Simulation summary

Compound  Symmetry  Functional  Modulus of rigidity (G) [GPa]  Elastic modulus [GPa]
NaLa(CO3)2  Pmc21  r2SCAN  21.1  53.8
TbSc4S5  R-3m  r2SCAN  62  156
MgIrBi  F-43m  r2SCAN  31  84
Li2Ge2O5 (lithium digermanate)  P4/nmm  r2SCAN  60  152
monoclinic neodymium niobate  -  r2SCAN  49  130
Mg2Co5SiB2  P4/mbm  r2SCAN  131.8  327
PrNi2Si2  I4/mmm  r2SCAN  74  186
Sm3Ga5TiO14  P3  r2SCAN  49  132
SrMg2WN4  I-42m  r2SCAN  52  134
κ-Co3AlC  -  r2SCAN  122  310
La2Ni2I  P-1  r2SCAN  14.8  40.3
chalcopyrite zinc silicon phosphide  I-42d  r²SCAN+rVV10  59.8  149